crystal & space group & case & theory & remark & result \\
\hline
*CH2CH(CH2)O → *CH2CHCH2 + *O over Rh(211) & - & - & optB88-vdW//rev-vdW-DF2 & not checked against measurements & reaction energy relative to isolated adsorbed species, without coadsorbate interactions -1.43 eV \\
Al-Ti compound Al2Ti & Cmmm & 0.2 at.% excess Al, with the a axis shorter than b & r2SCAN + dilute-defect thermodynamics & this method missed its lab check on diffusion in compounds; a lower path may exist; uses lower magnetic states in which it wasn't relaxed & effective activation energy for divacancy-mediated diffusion along the a axis at 300 °C (formation + migration) 4.23 eV; total effective diffusion barrier (formation + migration) for Ti_i along [100] at 300 °C 6.26 eV \\
reaction SiN(CH3)2* + H* → HN(CH3)2* + Si* on Si-terminated MnP-type RhSi(011) (axes b < a < c) & - & - & RPBE//rev-vdW-DF2 & only an estimate, as no saddle converged & reaction barrier referenced to the separately adsorbed reactants 0.64 eV \\
reaction Ti(CH3)2(Cp)* → Ti(CH3)2* + (Cp)* on Si-terminated C49-TiSi2(021) (axes a < c < b) & - & - & harmonic transition-state theory on RPBE//rev-vdW-DF2 & a bond is so stretched that an adsorbate may be little more than its pieces & log10 of the backward rate constant in site⁻¹ s⁻¹ at 300 °C and unit coverages 5.5 \\